* clean Ru(0001) surface, reaction [C5H6O2]H* + Ru(EtCp)(dmpd) → [C5H6O2]Ru(EtCp)* + Hdmpd (Ru(EtCp)(dmpd) = (2,4-dimethylpentadienyl)(ethylcyclopentadienyl)ruthenium) at a full inhibitor layer of acetylacetone (enol) (bound by Hacac → C5H7O2* + ½ H2; 2.5 per nm²), less one molecule per cell,, 1.57 nm² supercell: rev-vdW-DF2//r2SCAN+rVV10 (remark: not checked against measurements) transition-state energy relative to the separated reactants 1.43 eV, activation barrier from the adsorbed state 2.31 eV, final-state energy with products adsorbed, relative to reactants at infinite separation 0.57 eV, reaction energy to the fully separated products, referenced to the separated reactants 1.87 eV
* Si(111) covered by 1 ML Cl (one per top Si atom), etch step H(g) → H (on the site's own Si), with the surface's Si-Si (the named bond) parted (the first reaction of H• near the Si-Si back bond of (*Si)2SiCl2; once the site has reacted with 1 Cl2), 1.15 nm² surface cell: HSE06-D3(BJ)//r2SCAN+rVV10 (remark: not checked against measurements; an adsorbed atom starts beneath the surface; includes the strain of a crowded layer) binding energy of the reactant on the surface before reaction (negative if bound) -0.02 eV
* otherwise adsorbate-free Si0.25Ge0.75(001)-2×1, reaction H* + H* → H2(g) (recombinative desorption) at the two atoms of one dimer (Si-H and Si-H), 2.51 nm² surface cell: transition-state theory on HSE06-D3(BJ)//r2SCAN+rVV10 (remark: r2SCAN+rVV10 missed its lab check on barriers; one random arrangement of the alloy) log10 k (k in s⁻¹) at 300 °C -7.1, log10 k (k in s⁻¹) at 400 °C -4.0, log10 k (k in s⁻¹) at 500 °C -1.8
* gas-phase negative ion formation via e⁻ + NiF2 → NiF + F⁻: ωB97M-V//ωB97X-D3(BJ) (remark: not checked against measurements) 0 K thermochemical limit for the reaction 1.68 eV
* bare CoSi2(111), ending in a Si-Co-Si trilayer, surface Si atom (bonded to 3 Co and Si, and to N of the adsorbate; 0.1 Å above the adsorbate-free surface's top heavy atom) beside reacted SiH3(NEt2) (split into C4H12NSi (on Co and Si) and H (on Co and Si)), coverage 0.91 per nm²: r2SCAN ΔSCF on r2SCAN+rVV10 geometries (remark: its lab check passed, but had no case like this; other products may be lower) Si 2p3/2 core-level binding energy relative to EF (calibrated against one experimental peak) 99.52 eV, Si 2p3/2 relative binding energy (substrate line set to zero) 0.13 eV, Si 2p3/2 core-level shift excluding final-state screening, relative to the same line of the substrate 0.16 eV, ΔBE_final(Si 2p3/2) vs. substrate peak -0.03 eV
* gas-phase dissociative electron attachment e⁻ + Si(O)HMe → SiHMe⁻ + O: r2SCAN-D4//ωB97X-D3(BJ) (remark: not checked against measurements) 0 K thermochemical limit for the reaction 5.67 eV
* aqueous-phase oxidation of Ge(SiH3)(OH)2-SiH3 (a model cluster for SiGe) with H2SO5 at the Ge-Si bond, extra explicit H2O: 3, etchant: 1 M and preassociated, oxidation: multistep: LC-ωPBE-D3(BJ)/SMD//B3LYP-D4 (remark: this method missed its lab check) reactant-complex free energy at 25 °C, referenced to the free reactants 5.9 kJ mol⁻¹, Gibbs free energy of the first transition state (Ge-O bond formation and H transfer) relative to the separated reactants at 25 °C 39.8 kJ mol⁻¹, Gibbs energy of the addition intermediate at 25 °C measured from the isolated reactants 12.3 kJ mol⁻¹, relative free energy ΔG of transition state 2 (H transfer accompanying Si–O formation and rupture of Ge–Si and O–O) at 25 °C with the separated reactants taken as zero 111.6 kJ mol⁻¹, relative free energy of the product complex (PC) at 25 °C, with the sum of the isolated reactants set to zero -458.8 kJ mol⁻¹
* gas-phase bond fission of FeO(OH) yielding Fe(OH) + O: r2SCAN-D4//ωB97X-D3(BJ) (remark: not checked against measurements; a ground state's spin is unsure) BDE(0 K) 4.99 eV
* otherwise H-covered Ge(001)-2×1, strained by +1.5% in its plane, reaction Cl* + H* → HCl(g) (recombinative desorption) at the two atoms of one dimer (Ge-Cl and Ge-H), 2.64 nm² cell: rev-vdW-DF2//r2SCAN+rVV10 (remark: not checked against measurements) E_rxn to fully separated products 1.72 eV
* a-GaZnO (Ga:Zn = 2:1), Zn atom (bonded to 4 O at 1.84 to 2.05 Å), melt-quench model no. 2, without defects: HSE06 on r2SCAN geometries (remark: such values missed their lab check; a learned potential made the glass) electric quadrupole interaction constant C_Q(⁶⁷Zn) 31.7 MHz
* AlCl3 adsorbed on hydroxylated monoclinic ZrO2(001) with 7.5 × 10¹⁴ bridging OH per cm², adsorbed without dissociation, 0.93/nm²: ωB97M-V//r2SCAN+rVV10 (remark: not checked against measurements; counts from the monomer, though the vapour can be largely dimers) adsorption energy (negative if bound) -2.92 eV
* orthorhombic Pca2_1 Hf0.5Zr0.5O2 with Gd and Sc on 3.12% and 3.12% of the cation sites and compensating V_O on 1.56% of the O sites, fully relaxed, one Hf15Zr15GdScO63 SQS, uniform shift-across (SA) switching path through Pbcm, O passing through the cation planes: r²SCAN (remark: not checked against measurements) activation barrier for ferroelectric switching 158.4 meV per formula unit, ΔE(reversed − initial), same dopant site occupancy -1.1 meV per formula unit, Psp (half the switching charge along c) 68.2 μC/cm2
* V_O–N complex near the a-HfO2/a-In3GaZn2O8 interface, 0.0 Å deep in a-HfO2, measured from interface 2: HSE (remark: one site in one model; this method missed its lab check) A_iso(14N) of the atom with the highest spin population, q = +2 31.2 MHz
* a-InGaZnO4, O atom (bonded to 2 In, 1 Ga and 1 Zn; 2.90 Å from the defect) at interstitial H (charge -1; as H on metal; nearest metals Zn at 1.7 Å, In at 1.8 Å, Ga at 2.9 Å, Zn at 3.0 Å and In at 3.2 Å): r²SCAN (remark: not checked against measurements; a learned potential made the glass; usually not the lowest form at this charge; includes a lasting rearrangement of the glass; without the cell's charged background, about 0.2 eV higher per unit of positive charge; with the core hole its sign may differ) O 1s binding energy shift in the initial-state approximation, relative to the O mean in the pristine film 0.30 eV, initial-state O 1s core-level binding energy shift relative to the same atom in the defect-free structure 0.37 eV
* reaction HI* → H* + I* on Al/Ni-terminated NiAl(110) precovered with 10.7 O per nm², surface cell area 0.94 nm²: harmonic transition-state theory on r2SCAN+rVV10//rev-vdW-DF2 (remark: the same calculation in rev-vdW-DF2 missed its lab check on clean surfaces' barriers; the surface itself rearranges; any barrier to entering the layer is left out; the saddle is mainly another motion than the bond's breaking) log10 of the reactive sticking coefficient at 300 °C, neglecting site blocking by the layer 0.0
* rutile TiO2 with 2 Al_Ti and 1 V_O per 16-f.u. cell, epitaxial (110) film at 50% of the coherent strain on RuO2, lowest in energy of the configurations tested, space group Cm, referred to ideal rutile axes, a ≤ b: PBEsol on r2SCAN+rVV10 geometries (remark: this method missed its lab check; the rutile cell can't hold a distortion that may lower it; for one orientation of the dopants) a-axis high-frequency permittivity ε∞ 6.32, ε^∞_bb 6.32, ε∞ (E ∥ c) 7.45
* CH2CCCCH2 adsorbed on the (010) surface of ScSi with mixed Sc/Si termination (lattice parameters c < a < b): RPBE//rev-vdW-DF2 (remark: the same calculation in rev-vdW-DF2 missed its lab check on binding energies) ΔG of adsorption at 200 °C and a pressure of 10 Pa, harmonic adsorbate model -0.86 eV, ΔG of adsorption at 300 °C and a pressure of 10 Pa, harmonic adsorbate model -0.58 eV, ΔG of adsorption at 400 °C and a pressure of 10 Pa, harmonic adsorbate model -0.30 eV
* an antiparallel bilayer of H-MoTe2 in AbA CbC stacking, sites lettered from the bottom, anions in capitals: rev-vdW-DF2 (remark: not checked against measurements) frequency of the shearing vibration between rigid layers 9.9 cm^-1, rigid-layer breathing mode frequency 21.9 cm^-1
* amorphous phase of In-Ga-Zn-O with 3:1:2 cation stoichiometry, Zn atom (neighbours O at 1.94, 1.96 and 2.00 Å; H at 1.68 Å; nearest metal Zn at 3.06 Å; 1.68 Å from the defect) at an O vacancy holding one H (charge +1; as H on metal; the missing O was bonded to 3 In and 1 Zn; nearest metals Zn at 1.7 Å, In at 2.2 Å, In at 2.5 Å, In at 2.6 Å and In at 3.4 Å): HSE06 ΔSCF on r2SCAN geometries (remark: not checked against measurements; a learned potential made the glass; includes a lasting rearrangement of the glass; without the cell's charged background, about 0.2 eV higher per unit of positive charge) zinc 2p core-level binding energy minus its mean value in the film without defects 0.40 eV
* an antiparallel bilayer of MoSi2N4 in AbBcBbA BaAcAaB stacking, sites lettered from the bottom, anions in capitals: r2SCAN+rVV10 (remark: not checked against measurements) absolute Γ-point VBM position (referenced to the vacuum above) -5.418 eV, layer 1 contribution to the VBM (layers counted from the bottom) 50 %, layer 2 contribution to the VBM (layers counted from the bottom) 50 %, conduction band minimum at K relative to the top vacuum level -3.560 eV, layer 1 character of the conduction-band minimum (bottom layer = 1) 50 %, layer 2 character of the conduction-band minimum (bottom layer = 1) 50 %
* amorphous In2O3, In atom (neighbours O at 2.06, 2.11, 2.14 and 2.17 Å; H at 1.88 Å; nearest metal In at 3.17 Å; 1.88 Å from the defect) at an O vacancy holding two H (charge +2; as one H on metal and a hydroxyl; the missing O was bonded to 4 In; nearest metals In at 2.1 Å, In at 2.5 Å, In at 2.8 Å, In at 2.9 Å and In at 3.5 Å): HSE06 ΔSCF on r2SCAN geometries (remark: not checked against measurements; a learned potential made the glass; without the cell's charged background, about 0.2 eV higher per unit of positive charge) indium 3d core-level binding energy minus its mean value in the film without defects 0.35 eV
* (433) twin boundary in C11b-structured WSi2: RPBE (remark: not checked against measurements) W_sep (work of separation) 2.86 J m⁻²
* Ta(CH3CH(CH2)CH3)I4 adsorbed on the Al-terminated Al3Ta(110) surface: optB88-vdW//rev-vdW-DF2 (remark: the same calculation in rev-vdW-DF2 missed its lab check; some starts fell apart, so it may be short-lived) E_form using solid Ta and CH4, HI and H2 gases as references -2.74 eV
* α-cristobalite SiO2(101) surface with 4.9 single silanol groups per nm², C atom (in a molecule with no bond to the surface; bonded to O and Co; one of 2 alike) of intact adsorbed CoCp(CO)2, θ = 0.61 nm⁻²: HSE06 ΔSCF on r2SCAN+rVV10 geometries (remark: not checked against measurements) core-level C 1s binding-energy shift (relative to C bonded to O and Co in gaseous CoCp(CO)2) 0.37 eV